crystal & space group & case & functional & remark & result \\
\hline
GaN(0001) with 0.75 ML OH and 0.25 ML H2O together capping every top Ga atom & - & surface O atom (bonded to Mo of the adsorbate; accepting an H bond from O; 1.6 Å above the adsorbate-free surface's top heavy atom) beside reacted MoF6 (turned into F6MoO (with O from the slab, on Ga)), adsorbed at an areal density of 0.95/nm² & r²SCAN on r²SCAN+rVV10 geometries & the slab has an unscreened polarization field; the surface is metastable, as it has a lower form; other products may be lower & Bader charge of O (ground state) -0.74 e \\
am-HfO2 with a surface OH concentration of 6.7 per nm² & - & surface O atom (bonded to H and 2 Hf, and to Zr of the adsorbate; 1.1 Å below the adsorbate-free surface's top heavy atom) beside the adsorbed product of the step O-H* + Zr(NMe2)4 → O-Zr(NMe2)3* + HNMe2, adsorbed at an areal density of 0.84/nm² & r²SCAN on r²SCAN+rVV10 geometries & one small patch, and a learned potential made the glass; the product may have lower forms & Bader charge of O (ground state) -1.36 e; Bader charge of O (with the core hole, counting its charge) -0.84 e \\
bare α-Al2O3(0001) & - & surface O atom (bonded to 3 Al, and to C of the adsorbate; level with the adsorbate-free surface's top heavy atom) beside intact adsorbed HCHO, coverage 0.73 per nm² & r²SCAN on r²SCAN+rVV10 geometries & - & Bader charge of O (ground state) -1.41 e; Bader charge of O (with the core hole, counting its charge) -0.84 e \\
am-SiO2 with a surface OH concentration of 4.1 per nm² & - & surface O atom (bonded to Si, and to Zn of the adsorbate; 0.4 Å below the adsorbate-free surface's top heavy atom; one of 2 alike) beside the adsorbed product of the step O-H* + O-Zn(OH)* → (O)2Zn* + H2O (earlier: ZnMe2 binds at O-H and loses Me as CH4, then H2O replaces the grafted group's Me with OH, releasing CH4), adsorbed at an areal density of 0.69/nm² & r²SCAN on r²SCAN+rVV10 geometries & one small patch, and a learned potential made the glass; the surface is metastable, as it has a lower form; the product may have lower forms & Bader charge of O (ground state) -1.42 e; Bader charge of O (with the core hole, counting its charge) -0.80 e \\
InP (indium monophosphide) & - & oxygen replacing phosphorus paired with antisite phosphorus on the indium sublattice (OP–PIn), charge +3, atom: O with 1 P at 1.52 Å, part of the defect & r²SCAN & - & Bader charge of O (ground state) -1.45 e \\
(0001)-oriented hexagonal La2O3 with a hydroxylated surface carrying 10.0 OH sites per nm² & - & O atom (in CHO2; bonded to C, and to La of the surface; accepting 3 H bonds from O) of reacted HCOOH (split into CHO2 (on La) and H (on O)), adsorbed at an areal density of 0.83/nm² & r²SCAN on r²SCAN+rVV10 geometries & one of several forms of this termination; the surface is metastable, as it has a lower form; other products may be lower & Bader charge of O (ground state) -1.30 e \\
pristine AlN(10-10) & - & O atom (bonded to N, and to Al of the surface) of intact adsorbed N2O, adsorbed at an areal density of 1.08/nm² & r²SCAN on r²SCAN+rVV10 geometries & - & Bader charge of O (ground state) -0.91 e; Bader charge of O (with the core hole, counting its charge) -0.52 e; adsorbate's gain of Bader electrons with the core hole (which overstates the charge transfer) 0.33 \\
C-type scandium sesquioxide & - & zirconium replacing scandium paired with zirconium replacing scandium (ZrSc–ZrSc), charge 0, on the Sc site with 6 O at 2.08 to 2.16 Å, atom: O with 2 Sc at 2.05 to 2.16 Å and 2 Zr at 2.09 to 2.11 Å, 2.1 Å from the defect & r²SCAN & - & Bader charge of O (ground state) -1.37 e; change in the Bader charge of O (from the perfect crystal) 0.01 e \\
hydroxylated wurtzite ZnO(0001) (5.6 bridging OH/nm²) & - & surface O atom (bonded to H and 2 Zn; accepting an H bond from O; 0.3 Å above the adsorbate-free surface's top heavy atom) beside reacted HCl (split into Cl (on Zn) and H (on O)), adsorbed at an areal density of 0.92/nm² & r²SCAN on r²SCAN+rVV10 geometries & the slab has an unscreened polarization field; other products may be lower & Bader charge of O (ground state) -1.28 e; Bader charge of O (with the core hole, counting its charge) -0.82 e \\
rutile GeO2 & P42/mnm & F on O's site next to Sb on Ge's site, charge 0 & r²SCAN & - & Bader charge of O (one atom 3.2 Å from the defect's centre) -1.30 e; Bader charge of O (mean over 2 atoms 3.3 Å from the defect's centre) -1.28 e; Bader charge of O (one atom 3.4 Å from the defect's centre) -1.29 e; Bader charge of O (one atom 4.3 Å from the defect's centre) -1.30 e \\
bare MgO(100) & - & surface O atom (bonded to 3 Mg, and to Al of the adsorbate; 0.3 Å above the adsorbate-free surface's top heavy atom) beside the adsorbed product of the step AlMe3 → AlMe2* + Me*, coverage 0.71 per nm² & r²SCAN on r²SCAN+rVV10 geometries & the product may have lower forms & Bader charge of O (ground state) -1.70 e; Bader charge of O (with the core hole, counting its charge) -0.98 e \\
monoclinic zirconium(IV) oxide & No. 14 & scandium replacing zirconium paired with titanium replacing zirconium (ScZr–TiZr), charge -1, atom: O with 1 Ti at 1.83 Å, 1 Sc at 2.16 Å and 1 Zr at 2.19 Å, 1.8 Å from the defect & r²SCAN & - & Bader charge of O (ground state) -1.20 e; change in the Bader charge of O (from the perfect crystal) 0.10 e \\
β-gallium sesquioxide & - & calcium replacing gallium paired with a native gallium interstitial (Ca_{Ga}–Ga_{i}), charge 0, on the Ga site with 6 O at 1.94 to 2.07 Å, atom: O with 2 Ga at 1.79 to 1.86 Å and 1 Ca at 2.17 Å, 2.2 Å from the defect & r²SCAN & - & Bader charge of O (ground state) -1.32 e; change in the Bader charge of O (from the perfect crystal) -0.02 e \\
ZrSiO4 & I41/amd & Al on Si's site next to interstitial H, charge 0, atom: O with 1 H at 0.99 Å, 1 Al at 1.80 Å and 2 Zr at 2.23 to 2.42 Å, 1.0 Å from the defect & r²SCAN & - & Bader charge of O (ground state) -1.44 e; change in the Bader charge of O (from the perfect crystal) 0.04 e \\
hydroxylated (111) surface of bixbyite-type Y2O3 with a bridging OH coverage of 3.1 nm⁻² & - & surface O atom (bonded to 3 Y, and to In of the adsorbate; 0.2 Å below the adsorbate-free surface's top heavy atom; one of 2 alike) beside the adsorbed product of the step O-H* + InMe3 → O-InMe2* + CH4, adsorbed at an areal density of 0.52/nm² & r²SCAN on r²SCAN+rVV10 geometries & the product may have lower forms & Bader charge of O (ground state) -1.42 e; Bader charge of O (with the core hole, counting its charge) -0.85 e; range of the initial-state O 1s shifts over the like atoms (highest less lowest) 0.07 eV \\
rhombohedral lanthanum aluminium oxide & No. 167 & magnesium replacing aluminum paired with interstitial hydrogen (Mg_{Al}–H_{i}), charge 0, atom: O with 1 H at 0.99 Å, 1 Al at 1.90 Å, 1 Mg at 2.10 Å and 4 La at 2.56 to 2.98 Å, 1.0 Å from the defect & r²SCAN & - & Bader charge of O (ground state) -1.46 e; change in the Bader charge of O (from the perfect crystal) 0.09 e \\